We ran LDA on 1T-vanadium ditelluride and found that its net moment is 0.22 μB per atom.

When AuBa₂Pt [Amm2] is calculated with r2SCAN, the density of states within about 0.2 eV of the Fermi level is 0.544 states/eV per atom and the mean Fermi velocity is 5.216 10⁵ m/s.

When diamond cubic tin (-0.5% biaxial strain in the (110) plane) is calculated with GFN1-xTB (tight binding), the energy relative to the unstrained cell is 0.529 meV/atom and the mean in-plane stress, positive in tension is -0.472 GPa.

When La₂Se₃ (lanthanum(III) selenide) [C2/c] is calculated with HSE06, the calculated band gap is 2.49 eV. Experiment gives La2Se3 (I-43d) a band gap of 2.3 eV.

We ran AM05 on GaAl3AsSb3 [R3m] (remark: doubtful: it includes the strain energy of another functional's geometry) and found that its energy of formation is -0.15 eV per atom.

We ran r2SCAN on CdLiNaO₂ [C2/m] and found that its volume is 12.8 Å³ per atom.

We ran HSE06 on Ag₂SiTe₄Zn [I4̄2m] and found that its volume is 30.2 Å³ per atom.

When RbInS2 [R-3m] is calculated with HSE06, the mean electron mass is 0.22 electron masses.

When B₂C₂Mg [Pnnm] is calculated with HSE06, the calculated smallest direct gap is 2.606 eV.

When PdV [P4/mmm] is calculated with HSE06, the lowest optical phonon at the zone centre (negative if imaginary) is 158.9 cm⁻¹.

When MgPdPtTi [F4̄3m] is calculated with r2SCAN+SOC, the density of states within about 0.2 eV of the Fermi level is 0.719 states/eV per atom and the mean Fermi velocity is 3.769 10⁵ m/s.

When Cd₃MgS₄ [P4̄3m] is calculated with r2SCAN, the lattice constant a is 5.827 Å, the density is 4.110 g/cm³ and the mean distance to the nearest neighbour is 2.488 Å.